Calculated properties

compound	symmetry	case	experiment	functional	calculated band gap [eV]
ScSbSe2Te	R3m	-	-	B3LYP	1.15
CdHgS2	P3m1	-	-	GW (G0W0 from PBE)	0.62
dicobalt silicide	P63/mmc	pressure: 6 GPa	Co2Si (Pnma) at ambient pressure: band gap 0 eV (metallic, no gap)	DFT-LDA	0.00
AlInO3	R3c	lattice parameters set to ScInO3 values	-	GGA-PBEsol	1.54